When hydroxylated α-Al₂O₃(0001) with 15.3 × 10¹⁴ bridging OH cm⁻², after replacing 5.1 × 10¹⁴ OH cm⁻² by F (1.37 nm^2 surface supercell) is calculated with r2SCAN+rVV10, the shift of the vacuum level from the unmodified surface (against the potential deep in the slab) is 1.15 eV. When S-exchanged, initially bare w-ZnO(10-10) (6.0 O nm⁻² replaced) (1.34 nm^2 surface supercell) is calculated with RPBE//r2SCAN+rVV10, the shift of the vacuum level from the unmodified surface (against the potential deep in the slab) is 0.37 eV.